{"compound": "TiNbSi", "space_group": "P31m", "system": "Mg substituting for Ti, 1 in 9", "method": "HSE06", "density of states within about 0.4 eV of the Fermi energy [states/eV per atom]": 0.381}
{"compound": "TaWMo2N4", "space_group": "C2", "system": "neutral N monovacancy (next to 3 Mo, 2 Ta and 1 W), 24-atom cell", "method": "PBEsol", "density of states within about 0.4 eV of the Fermi energy [states/eV per atom]": 0.414}
{"compound": "Sc3PtZn3Si2", "space_group": "P31m", "system": "neutral Xe interstitial defect, 27-atom cell", "method": "PBEsol", "density of states within about 0.4 eV of the Fermi energy [states/eV per atom]": 0.378}
{"compound": "Sc4GeAs2Se", "space_group": "P2/m", "method": "r²SCAN+SOC", "density of states within about 0.4 eV of the Fermi energy [states/eV per atom]": 0.192}
{"compound": "Ba2Ga6SiGe", "space_group": "Amm2", "method": "r2SCAN", "density of states within about 0.4 eV of the Fermi energy [states/eV per atom]": 0.218}
{"compound": "LaMn2Al2C", "space_group": "P4/mmm", "system": "neutral Al monovacancy, 24-atom cell", "method": "PBEsol", "density of states within about 0.4 eV of the Fermi energy [states/eV per atom]": 0.687, "DOS spin polarization near E_F [%]": -24.15, "net magnetic moment of the simulation cell (spin only) [Bohr magnetons]": 8.142, "largest local magnetic moment (spin contribution) [Bohr magnetons]": 1.260}
{"compound": "Pb2AsI", "space_group": "R3m", "system": "S substituting for As, 1 in 7", "method": "PBEsol", "density of states within about 0.4 eV of the Fermi energy [states/eV per atom]": 0.223}
{"compound": "WTiO4", "space_group": "I4_1md", "method": "HSE12", "density of states within about 0.4 eV of the Fermi energy [states/eV per atom]": 0.255}
{"compound": "TaRuRh2", "space_group": "P4/mmm", "system": "Pt substituting for Ru, 1 in 8", "method": "r²SCAN+SOC", "density of states within about 0.4 eV of the Fermi energy [states/eV per atom]": 0.683}
{"compound": "HfZr3", "space_group": "Pmm2", "system": "neutral Zr monovacancy (site 3 of 3), 32-atom cell", "method": "PBEsol", "density of states within about 0.4 eV of the Fermi energy [states/eV per atom]": 1.083}
{"compound": "Ca5Cu2In", "space_group": "Fmmm", "system": "neutral In monovacancy, 32-atom cell", "method": "r2SCAN", "density of states within about 0.4 eV of the Fermi energy [states/eV per atom]": 0.658}
{"compound": "Sc3Pd2Cu", "space_group": "P-3m1", "system": "Hf substituting for Sc (next to 1 Cu and 7 Pd), 1 in 18", "method": "HSE06", "density of states within about 0.4 eV of the Fermi energy [states/eV per atom]": 0.532}